crystal; symmetry; system; theory; remark; D(E) averaged from about 0.4 eV below to about 0.4 eV above E_F [states/eV per atom]; spin polarization P close to the Fermi level [%]; M_tot per cell [Bohr magnetons]; largest atomic spin magnetic moment [Bohr magnetons]
rhombohedral Ti2Fe3Ge2; #160; point defect Os_Fe (site 2 of 3), 1 of 12 replaced; r2SCAN+rVV10; doubtful; 0.573; -26.97; 7.516; 2.255